The reaction Hf-O + H2 → Hf-H + H-O of one molecule with one Hf-O bond in a-HfO2 (at one 2.35 Å bond picked for a low transition state, with the attacked Hf bonded to 6 O, and the leaving O to 3 Hf at angles of 101° and 139° to the bond, before the molecule comes) was studied in r²SCAN+rVV10 (remark: a learned potential made the glass), where its net charge on the attacked Hf by Bader partitioning equals 2.64 e and its Bader charge of the leaving oxygen equals -1.30 e.

The reaction Hf-O + HF → Hf-F + H-O of one molecule with one Hf-O bond in amorphous Hf2Si2O5N2 (at one 2.23 Å bond picked as typical, with the attacked Hf bonded to 3 O and 2 N, and the leaving O to 1 Si and 2 Hf at angles of 117° and 129° to the bond, before the molecule comes) was studied in r²SCAN+rVV10 (remark: a learned potential made the glass), where its net charge on the attacked Hf by Bader partitioning equals 2.42 e and its Bader charge of the leaving oxygen equals -1.52 e.